LaZnGa (Ima2) / r²SCAN+SOC / formation energy: -0.60 eV/atom
lead tin cadmium telluride Pb₃SnCd₂Te₆ (No. 156) / r2SCAN (remark: doubtful: it includes the strain energy of another functional's geometry) / formation energy: -0.41 eV/atom
TiTaMoCo (F-43m) / PBEsol / formation energy: -0.25 eV/atom
yttrium copper aluminum germanide YCuAl₄Ge₂ (No. 166) / AM05 (remark: doubtful: it includes the strain energy of another functional's geometry) / formation energy: -0.33 eV/atom
Nb-Cr-Fe compound Nb₄CrFe₃ (No. 123) / PBEsol / formation energy: -0.06 eV/atom
Co-Ni-Ta-Sn compound Co₆NiTa₂Sn₂ (No. 156) / r2SCAN / formation energy: 0.17 eV/atom
Y-Hf-Zn-Al compound Y₃HfZn₂Al₆ (No. 160) / r2SCAN / formation energy: -0.50 eV/atom
lead zinc oxide Pb₂ZnO₃ (No. 164) / HSE06 / formation energy: -0.87 eV/atom
Hf-Al compound Hf₂Al (No. 139) / r2SCAN / formation energy: -0.28 eV/atom
hafnium ruthenium aluminum carbide Hf₄RuAlC₂ (No. 187) / SCAN (remark: doubtful: it includes the strain energy of another functional's geometry) / formation energy: -0.71 eV/atom
Ir2Co4PtGeSi4 (I4mm) / MS1 (remark: doubtful: it includes the strain energy of another functional's geometry) / formation energy: -0.34 eV/atom
SnCd₃SeTe₃ (No. 38) / LAK (remark: doubtful: it includes the strain energy of another functional's geometry) / formation energy: -0.43 eV/atom
strontium oxide SrO₄ (No. 15) / r2SCAN / formation energy: -1.13 eV/atom
iridium rhodium germanide IrRhGe₄ (No. 123) / SCAN / formation energy: -0.39 eV/atom
lanthanum oxide LaO₂ (No. 136) / r2SCAN (remark: doubtful: a missing or small moment may come from starting with too little spin, or none) / formation energy: -2.74 eV/atom
Ba2FeNbO6 (P4/mmm), started as Cm / PBEsol / formation energy: -2.64 eV/atom